formula; space group; method; electronic density of states near the Fermi level (within about 0.2 eV) [states/eV per atom]; Voigt–Reuss–Hill shear modulus [GPa]; Hill-averaged Young's modulus [GPa]; C11 [GPa]; C12 [GPa]; C13 [GPa]
Cr3MnSn2; P4mm, no. 99; GGA-PBEsol; 1.016; 83.79; 219.9; 301.7; 124.2; 160.3